Within HSE06 ΔSCF on r2SCAN+rVV10 geometries, an N atom (in C7H12HfNO2; bonded to 2 C and Hf; accepting an H bond from O) of the adsorbed product of the step O-Hf(C5H5)(NMe2)2* + H2O2 → O-Hf(C5H5)(NMe2)(OOH)* + HNMe2 (earlier: HfCp(NMe2)3 binds at O-H and loses NMe2 as HNMe2) on silanol-terminated SiO2 (α-cristobalite, (101) face) with 4.9 single ≡Si–OH sites per nm² (coverage = 0.61/nm2) (remark: not checked against measurements; the product may have lower forms) is found to have a core-level N 1s binding-energy shift (relative to N bonded to 2 C and Hf in gaseous HfCp(NMe2)3, a mean over 3 such atoms) of 0.39 eV.
An In atom (neighbours O at 2.10, 2.14, 2.17, 2.19, 2.35 and 2.43 Å; nearest metal Ga at 2.87 Å; 2.62 Å from the defect) at interstitial H (charge +1; as a hydroxyl; nearest metals Zn at 2.3 Å, In at 2.6 Å, In at 2.6 Å, In at 2.6 Å and In at 3.0 Å) in amorphous In-Ga-Zn oxide (In:Ga:Zn = 3:1:1) was studied in LAK on r2SCAN geometries (remark: such values missed their lab check, which had only other elements; a learned potential made the glass; the structure isn't a minimum in HSE06; includes a lasting rearrangement of the glass), where its quadrupole coupling C_Q of ¹¹⁵In equals -233 MHz and its field-gradient asymmetry η equals 0.69.
Interstitial Cl in Pd2Si in P-62m (most stable site, Cl next to 9 Pd and 2 Si, host Si displaced off the lattice sites, Cl taken from HCl with release of H2) was studied in r2SCAN+rVV10 on rescaled r2SCAN geometries (remark: not checked against measurements), where its solution energy (without zero-point energy) equals 3.06 eV and its solution energy (with zero-point energy from r2SCAN) equals 3.04 eV.
Interstitial Os in Mo3Si in Pm-3n was studied in DFT-r2SCAN (remark: not checked against measurements; a lower, disordered structure isn't counted; it pushes an atom of Si off its site), where its solution energy (against bulk Os) equals 7.08 eV.
Within DFT-HSE06, a P interstitial (P_i) in zinc-blende InP (spin-polarized, total moment 0 μB at charge state +3 and 1 μB at charge state +2) (remark: one charge is never the lowest (negative U)) is found to have a transition level above valence band (+3/+2) of 0.25 eV and a transition level below conduction band (+3/+2) of 1.10 eV.
Within DFT-PBEsol, an ordered monolayer of NbOI2-type NbOClI with alternating Cl and I bridges whose metals pair up across Cl (polar initial guess, then relaxed) (remark: not checked against measurements) is found to have a lattice constant along the metal-oxygen chain axis of 3.857 Å, a lattice constant along the halogen-bridged axis of 7.146 Å, a thickness between its outer atomic planes of 3.88 Å, a metal dimerization (long minus short metal-metal distance across the halogen bridges) of 1.291 Å, an in-plane 2D polarization of 88 pC/m and an effective charge of a metal atom over its polar displacement of 10.3 e.
Within DFT-r2SCAN, Mn at the Σ5 (001) twist grain boundary in bcc Mo (substituting on the most open Mo site, one solute atom per 0.99 nm²) (remark: this method missed its lab check) is found to have a segregation energy from a substitutional site in bulk Mo (negative if bound) of -0.20 eV.
Within HISS, Sb on La's site in hexagonal La2O3 in P-3m1 (net spin 0 μB at charge +2 and 1 μB at charge +1, in a metastable form at charge +1) (remark: one charge is never the lowest (negative U); one vibration describes it poorly; such barriers missed their lab check, and real ones can be far lower) is found to have a classical capture barrier from the configuration-coordinate curves (electron capture at charge +2) of 0.01 eV and a Marcus capture barrier (electron capture at charge +2) of 0.02 eV.
The removal of one surface atom as SiO(g) on initially clean NiSi(010) (Pnma setting, b the shortest axis) after adsorption of 14.2 O/nm² (simulation cell with a 1.13 nm² cross-section parallel to the surface) was studied in rev-vdW-DF2//r2SCAN+rVV10 (remark: not checked against measurements; a rebuilt layer, which a real surface needn't reach; an upper bound; the starting surface has a lower form), where its removal energy (at the easiest site found, with any ligands taken from the surface) equals 4.65 eV.
rs-Zn0.67Mg0.33O with 12.5% La and 6.25% charge-compensating vacancies on the cation sites (0 GPa, Zn23Mg16La6O48 quasirandom supercell, single configuration) was studied in r2SCAN+rVV10, where its volume per cation site equals 21.40 Å³.
Within r2SCAN on HSE06 geometries, a pair made of Hf-site Y and a H interstitial defect (Y_Hf–H_i) in polar orthorhombic HfO2 in Pca21 (charge -1, spin 1/2, about C1 symmetry, nucleus: O with 4 Hf at 2.10 to 2.27 Å and 1 H at 2.29 Å, 2.29 Å from the atom with the most spin) (remark: this charge is never the stable one; the electron may be partly the host's own) is found to have a quadrupole coupling eQVzz/h of ¹⁷O of -1.35 MHz and a net spin on the atom (in its Voronoi cell) of 0.038 electrons.
Within DFT-PBEsol, the band of the symmetric N-C stretch of CH2 bonded to C and N (mixed with the antisymmetric Hf-N stretch of N bonded to two C and Hf; skeletal bend at N bonded to two C and Hf; the lower in wavenumber of 2 such; one mode per cell) at the reacting site after the step Si-H* + Hf(NEt2)4 → Si-Hf(NEt2)3* + HNEt2 on Si(100)-(2×1), with one H on each dimer atom (1.2 nm² cell) (remark: the product may have lower forms) is found to have a mean length of the stretching bonds of 1.448 Å.
Within r2SCAN+rVV10, a loss peak (mostly the antisymmetric C-H stretch of CH3 bonded to Si) in the infrared difference spectrum (after less before, reacting groups only, field normal to the surface, 20 cm-1 line width) of the step O-SiMe3* + ZnEt2 → O-ZnEt* + SiMe3Et (earlier: SiMe3(NMe2) binds at O-H and loses NMe2 as HNMe2) on hydroxylated α-Al2O3(0001) slab bearing 15.3 bridging OH per square nanometer of surface (cell covering 1.4 square nanometres) (remark: such values missed their lab check in r2SCAN+rVV10; the product may have lower forms) is found to have a harmonic wavenumber of 3081 cm-1.
a Si dangling bond (backed by one Ge, one O and one Si) with added Cl near the interface of SiO2 on Si0.5Ge0.5(001) strained to Si (at a depth of 0.7 Å in the Si0.5Ge0.5 from interface 2) was studied in DFT-r2SCAN (remark: one site in one model; shallow levels aren't counted; a lower structure may be missing), where its stable charge across the gap of Si0.5Ge0.5 equals 0.00 e.
outward F diffusion at Nb(110) (1.6 F/nm², subsurface (≤ 2.15 Å deep) → surface, most stable site of each) was studied in rev-vdW-DF2 (remark: not checked against measurements), where its overall barrier (without zero-point energy) equals 0.21 eV, its zero-point correction to the barrier equals 0 eV and its rate prefactor (300 °C) equals 2.9e+12 s⁻¹.
Within harmonic transition-state theory on rev-vdW-DF2, the reaction Si2Cl6* → SiCl2SiCl3* + Cl* on Si-terminated IrSi(011) (axes b < a < c) precovered with 19.1 Ir per nm² (1.57 nm² cell) (remark: this method missed its lab check on clean surfaces' barriers; the surface itself rearranges; the saddle is mainly another motion than the bond's breaking; may be too fast, as any rise to the separated fragments isn't counted) is found to have a log10 of the forward rate constant in s⁻¹ (200 °C) of 10.8, a log10 of the forward rate constant in s⁻¹ (300 °C) of 11.0, a log10 of the forward rate constant in s⁻¹ (400 °C) of 11.2 and a log10 of the reaction probability per collision from the gas (300 °C) of -0.1.